crystal & case & method & remark & activation energy of permeation (per atom, from F2 gas) [eV] \\
\hline
an extra F atom in amorphous Ti35Al15N50 & in one cell, at the highest saddle of the easiest endless path, with nearby atoms Ti 2.00, Al 2.27, N 2.28 Å away, without zero-point energy & RPBE on rescaled r²SCAN geometries & not checked against measurements; for H in metallic glasses such barriers are mostly above the measured ones; a learned potential made the glass & -1.74 \\